Computed values

[HSE06 hybrid DFT] AsGaIn≡As• near Al2O3 on As-terminated In0.5Ga0.5As(001), 1.4 Å into the In0.5Ga0.5As from interface 2, the lower As-terminated (001) face of In0.5Ga0.5As against Al2O3, total charge 0, reaction: As-H → bare As + H in a nearby bond (remark: one path at one site in one model; the bonds that change differ from those named; the reactants have a lower arrangement; not checked against measurements): energy of the initial state relative to the neutral passivated site alone = 0.33 eV